Computed values

1. cubic GaIn₃O₆ in Ia3̄, cubic, gap: HSE06, wavelength: 365, pitch: 164, height: 292: an index that was given by hand (remark: with an index that was given by hand) flat-lens zone efficiency η under 365 nm illumination 62 %, film refractive index at 365 nm 2.15, k_film(365 nm) 0.02